With r²SCAN-L, we obtain for neutral antisite yttrium on the gallium sublattice (Y_Ga) (site 1 of 3) in tetragonal MgY4Ga3 [No. 123] (32-atom cell, μ_i = μ_i(pure element)) (remark: doubtful: it includes the strain energy of another functional's geometry) an E_form of 2.34 eV.

With DFT-HSE06, we obtain for a neutral Sb vacancy in tetragonal Na3SbS4 [P-421c] (32-atom cell, from the pure elements) an E_form of 6.35 eV.